At the PET-OMat-S+D3(BJ) (machine-learned potential) level, CdSiS3 (space group R-3) shows a bulk modulus K of 81 GPa.

According to PBEsol, LiHg2TlSe2S2 (space group C2) has a bulk modulus K of 41 GPa.

At the SevenNet-0 (machine-learned potential) level, Rb4Ta3NbO12 (space group Im-3m) shows a bulk modulus K of 182 GPa.

According to HSE06, MgAl2Se4 (space group I-4) has a bulk modulus K of 37 GPa.

According to PBEsol, MgZr2Al (space group I4/mmm) has a bulk modulus K of 89 GPa.

According to MACE-MPA-0 (machine-learned potential), CoNiAu2Sn8 (space group I4/mmm) has a bulk modulus K of 76 GPa.

At the PET-MAD-S 1.6 (machine-learned potential) level, Sr4Sc4In3Ga (space group I4mm) shows a bulk modulus K of 37 GPa.

At the PET-OMat-S+D3(BJ) (machine-learned potential) level, Ag2SrI4 (space group C2/m) shows a bulk modulus K of 17 GPa.

According to PBEsol, B2 ScAg (space group Pm-3m) has a bulk modulus K of 92 GPa.

According to Stillinger-Weber (force field), Hg2ZnSTe2 (space group Cm) has a bulk modulus K of 54 GPa.

According to r²SCAN, K2NiBr5 (space group I4mm) has a bulk modulus K of 15 GPa.

According to PBEsol, V5Au (space group Cmmm) has a bulk modulus K of 203 GPa.